First-principles data

Calculations on Fe4 cluster on Ti(0001) (most stable cluster geometry obtained, surface reaction not included) with PBEsol (remark: the same calculation in r2SCAN+rVV10 missed its lab check; includes a change of the slab's own moment; rests on an intact structure that is metastable against reacting with the surface; the program warned about an electronic state; the slab's magnetism may be an artefact; its magnetic state differs between methods) yield an energy to detach one atom as an isolated adatom of 0.17 eV.

With r2SCAN+rVV10, we obtain for 4-atom copper cluster on the (110) surface of silicon, each top Si atom capped by one H (most stable cluster geometry obtained, surface reaction not included) (remark: this method missed its lab check; includes a change of depth between the clusters; rests on an intact structure that is metastable against reacting with the surface) an energy to detach one atom as an isolated adatom of 1.57 eV and an energy to split into adsorbed clusters of 2 and 2 atoms of 1.70 eV.

Calculations on a 5-atom Pd cluster on hydroxylated monoclinic HfO2(-111), with 2.3 terminal OH and 2.3 bridging OH per nm² (lowest form found, unreacted with the surface) with r2SCAN+rVV10 (remark: this method missed its lab check; may include a change of the surface itself) yield an energy to detach one atom as an isolated adatom of 0.32 eV.

Calculations on an Nb cluster (n = 5) deposited on α-cristobalite SiO2(101) with 4.9 Q³ (single) silanols per nm² (most stable cluster geometry obtained, surface reaction not included) with r2SCAN+rVV10 (remark: this method missed its lab check; may include a change of the surface itself; rests on an intact structure that is metastable against reacting with the surface; the program warned about an electronic state) yield an energy to detach one atom as an isolated adatom of 4.38 eV.